Formula & Symmetry & System & Functional & Remark & Result \\
\hline
α-cristobalite SiO2(101) with 4.9 single silanols per nm² & - & surface O atom (bonded to Si, and to Ge of the adsorbate; 0.4 Å below the adsorbate-free surface's top heavy atom) beside the adsorbed product of the step Ge-O-H* + HfCl4 → Ge-O-HfCl3* + HCl (earlier: GeCl4 binds at O-H and loses Cl as HCl, then H2O replaces the grafted group's Cl with OH, releasing HCl (three times)), coverage 0.61 per nm² & PBEsol ΔSCF on r²SCAN+rVV10 geometries & its lab check passed, but had no case like this; the product may have lower forms & O 1s core ionization energy (relative to the vacuum level of the surface with no adsorbate, calibrated using one experimental peak) 537.59 eV; O 1s core-level shift with respect to the substrate line -0.35 eV \\
amorphous In-Ga-Zn oxide (In:Ga:Zn = 4:2:3) & - & In atom (neighbours O at 2.06, 2.06 and 2.11 Å; H at 1.73 Å; nearest metal Zn at 3.17 Å; 1.73 Å from the defect) at an O vacancy holding two H (charge 0; as two H on metals; the missing O was bonded to 4 In; nearest metals In at 2.1 Å, In at 2.2 Å, In at 2.6 Å, In at 2.6 Å and In at 3.3 Å) & HSE06 ΔSCF on r²SCAN geometries & not checked against measurements; a learned potential made the glass & ΔBE(In 3d) relative to the In mean in the defect-free film 0.03 eV \\
monoclinic hafnium oxide & No. 14 & interstitial B atom (B$_\text{i}$), spin magnetic moments of 1 and 0 μB in charge states +2 and +1, respectively, metastable in charge state +1 & r²SCAN + one-dimensional multiphonon theory with HSE06 coupling & one charge is never the lowest (negative U); other routes probably dominate; near or past the s-wave limit, so it only shows fast capture; such values missed their lab check badly, and real capture can be far faster & direct NMP electron capture cross section, 300 K, charge state +2 5.4e-14 cm² \\
H_i in amorphous InGaZnO$_4$ with a low mass density of 4.75 g/cm³ & - & sample #5 (168 atoms), Fermi level at the CBM, relative to ½H$_2$ & DD-PBE0 & a learned potential made the glass; the activation energy is too high, to judge by measurements & ΔE$_f$(min) + ΔE$_m$(long-range) for charge state +1 1.36 eV \\
gas-phase reaction Ta(N(CH3)2)5 → Ta(N(CH3)2)4 + N(CH3)2 & - & - & RPBE//PBE0-D3(BJ) & not checked against measurements & Δ$_r$H(298 K) 186.2 kJ/mol \\
CH$_3$C(C)C(CH$_2$)CH$_3$* dissociation to CH$_3$C(CH$_2$)C(C)CH$_2$* + H* at the (10$\bar{1}$5) surface of ruthenium & - & - & RPBE//rev-vdW-DF2 & - & activation barrier relative to the adsorbed reactant 0.12 eV \\
bare Mo(110) & - & MoO2Cl2 adsorbed on a full inhibitor layer of phenol (bound by phenol → C6H5O* + ½ H2; 2.6 per nm²), 1.54 nm² cell, gas at 10 Pa & transition-state theory on optB88-vdW//r²SCAN+rVV10 & not checked against measurements; with estimated vibrations & log10 of the fractional coverage of physisorbed or chemisorbed intact molecules in equilibrium with the gas at 400 °C, not counting reactions -9.8 \\
aniline adsorbed on β-Si3N4(0001) with 6.0 F and 6.0 NH per nm² & - & not dissociated, surface concentration 0.67E14 cm-2 & rev-vdW-DF2//r²SCAN+rVV10 & not checked against measurements & adsorbate binding energy E$_b$ (more negative = stronger binding) -0.58 eV \\
gaseous IrI4 & - & name: iridium tetraiodide & PBE0-D3(BJ)//ωB97X-D3(BJ) & not checked against measurements & vertical ionization energy 8.11 eV; adiabatic ionization energy (AIE) 7.99 eV \\
a-ZrF$_4$ & - & reaction Zr* + 4 F* → Zr vacancy + ZrF4(g) at a top Zr atom (originally bonded to 6 F), A = 1.39 nm² per surface cell & RPBE//r²SCAN+rVV10 & not checked against measurements; one site of one small amorphous model & ΔE$_{des}$ of the etch product 1.33 eV \\
the aqueous conversion of [In(C6H6O7)(H2O)4]⁺ (capped trigonal prismatic, singlet, ligand bound by 1 alcohol OH and 2 carboxyl O, protonated at carboxyl O and coordinated alcohol O) to [In(C6H6O7)(H2O)6]⁺ (pentagonal bipyramidal, singlet, ligand bound by 1 carboxyl O, protonated at alcohol O and carboxyl O) & - & balanced by liquid water; ligand, in any protonation state: citrate & ωB97M-V/SMD//B3LYP-D4 with 12 explicit outer waters and a learned potential's vibrations & not checked against measurements; unsure by about 10 kJ/mol & standard free energy change ΔG° at 25 °C 33.0 kJ/mol \\
nickel monosilicide & No. 62 & free-standing wire, 0.64 nm across and running along [100],, periodic Ni$_7$Si$_7$ cell of 14 atoms, current parallel to the wire, at 300 K & r2SCAN meta-GGA & not checked against measurements; partly reconstructed from the ideal cut; magnetic here, unlike the bulk, perhaps spuriously; functionals differ widely on its moments; another spin state competes & Sharvin conductance at a Fermi-level offset of -0.2 eV 1.44 G₀; Sharvin conductance at a Fermi-level offset of -0.1 eV 1.69 G₀; Sharvin conductance at a Fermi-level offset of +0.1 eV 1.05 G₀; Sharvin conductance at a Fermi-level offset of +0.2 eV 1.00 G₀ \\
gaseous Mo(CO)5(PMe3) & - & name: pentacarbonyl(trimethylphosphine)molybdenum & ωB97X-D3(BJ) & - & widest C–Mo–P angle 178 deg \\
gas-phase silylation Ru(EtCp)(dmpd) + SiH4 → Ru(SiH3)(dmpd) + EtCpH & - & EtCpH: 1-ethylcyclopentadiene, dmpd: 2,4-dimethylpentadienyl & transition-state theory with Eckart tunneling on PW6B95-D3(BJ)//ωB97X-D3(BJ) & not checked against measurements; in ωB97M-V at 300 °C it's limited by the products' separation, so only an upper bound; part of the path wasn't followed, so the barrier may be higher & decadic logarithm of the reaction rate constant in cm³ per molecule per second at 100 °C in the high-pressure limit -43.2; decadic logarithm of the reaction rate constant in cm³ per molecule per second at 200 °C in the high-pressure limit -35.3; decadic logarithm of the reaction rate constant in cm³ per molecule per second at 300 °C in the high-pressure limit -30.1; decadic logarithm of the reaction rate constant in cm³ per molecule per second at 400 °C in the high-pressure limit -26.5 \\
O-vacancy defect near the interface of an amorphous Al$_2$O$_3$ film on amorphous InGa$_3$Zn$_2$O$_8$ & - & 1.2 Å into the amorphous Al2O3 from interface 1, total charge +1, reaction: H in the O vacancy → the vacancy + H on a nearby anion & HISS + transition-state theory with a kT/h prefactor & one path at one site in one model; not checked against measurements & lg(k$_f$/s⁻¹), ZPE-corrected, at 125 °C -4.2; lg(k$_f$/s⁻¹), ZPE-corrected, at 400 °C 3.0; log10 k$_r$ (s⁻¹, ZPE-corrected, T = 125 °C) -1.5; log10 k$_r$ (s⁻¹, ZPE-corrected, T = 400 °C) 4.6 \\
one rhodium atom on an unsupported, defect-free monolayer of 1T-HfSe$_2$ & - & - & HSE06+rVV10 on r²SCAN+rVV10 geometries & not checked against measurements; may not be converged & through-sheet diffusion barrier from where the atom lands 1.63 eV \\
amorphous Ir$_{65}$C$_{35}$ (a-Ir$_{65}$C$_{35}$) & - & liquid-quenched, without atomic vibrations & PBEsol + Kubo-Greenwood & the same calculation in r2SCAN missed its lab check on glasses; some light atoms bonded to each other; a learned potential made the glass & residual electrical resistivity ρ$_{res}$ 161 μΩ-cm \\
Cl/Si(100)-(2×1) (1 ML, one Cl per dimer atom) & - & N atom (bonded to 3 C; one of 2 alike) of intact adsorbed 1,3-dimethylimidazol-2-ylidene, coverage 0.85 × 10¹⁴ cm⁻² & PBEsol ΔSCF on r²SCAN+rVV10 geometries & a bond of the surface opens; less sure, as electrons probably drifted into a level that the hole pulls down & N 1s core ionization energy (relative to the vacuum level of the surface with no adsorbate, calibrated using one experimental peak) 406.78 eV \\
gaseous butanal & - & C atom (bonded to 3 H and C), isolated molecule & PBEsol ΔSCF on r²SCAN+rVV10 geometries & - & C 1s core ionization energy (vacuum-level reference, calibrated using one measured peak) 290.82 eV; ΔBE(C 1s) vs. gas-phase CH$_4$ (reference C bonded to 4 H) -0.02 eV \\
free-standing ZrO$_2$ slab (parent phase: polar orthorhombic Pca21, orientation: (001), cation layers: 8) & - & spontaneous polarization along c, positive termination takes up 1 OH⁻ and negative termination 1 H⁺, both per 27 Å² & r²SCAN+rVV10 & not checked against measurements; rough, as the bare film leaves this phase & reaction energy ΔE per +/− charge pair deposited on the surfaces of the adsorbate-free slab, with H$_2$O as reactant (negative if downhill) -1.381 eV \\
AlN(10$\bar{1}$0)-supported Pd_3 cluster (bare support) & - & lowest in energy among the flat-lying isomers & r²SCAN+rVV10 & - & min. d(Pd–Pd), intracluster 2.58 Å; shortest distance to a surface N atom 2.13 Å; Q$_{Bader}$ of the cluster -0.67 e; sum of the Hirshfeld spin moments of the cluster atoms 1.6 Bohr magnetons; E$_{adh}$, frozen free-cluster reference (positive = bound) 6.18 eV \\
δ-ZnCl2(100) & - & reaction Zn(CH3)2* → Zn vacancy + Zn(CH3)2(g) at a top Zn atom (originally bonded to 4 Cl), 1.82 nm² cell & RPBE//r²SCAN+rVV10 & not checked against measurements; a state may be metastable & ΔE$_{des}$ of the etch product -0.24 eV \\
the gas-phase reaction MoOBr2 → MoOBr + Br & - & - & a collision-limit estimate on r²SCAN-D4//PBE0-D3(BJ) with Lindemann falloff & not checked against measurements & lg(k$_{upper}$ / s⁻¹) at 300 °C, 100 Pa of N$_2$ -20.7 \\
P21/c monoclinic phase of HfO$_2$ with In dopants at 6.25% of cation sites and charge-neutralizing O vacancies at 1.56% of sites & - & 0 GPa, Hf$_{30}$In$_2$O$_{63}$ quasirandom supercell, single configuration & DFT (PBEsol) & not checked against measurements & energy difference from the polar Pca2_1 phase, E − E(Pca2_1) -57.0 meV per formula unit \\